Simulation summary

crystal & system & functional & remark & ¹¹⁵In quadrupole coupling C_Q (eQV_zz/h) [MHz] & asymmetry parameter of the nuclear quadrupole interaction \\
\hline
amorphous InGaZnO4 of low density (5.24 g/cm³) & In atom (bonded to 5 O at 2.07 to 2.22 Å), defect-free, quenched sample 8 & r2SCAN meta-GGA & such values missed their lab check, which had only other elements; a learned potential made the glass & 250 & 0.59 \\